Simulation summary

Mg2SnSiN4 [I-4] was studied in PBE+D3, where its hole eff. mass (directional harmonic avg.) equals 1.066 m_0.
Within PBE, a (0001) slab of D019 WCo3 [P63/mmc] (8.1 Å slab) is found to have an electron work function of 4.79 eV.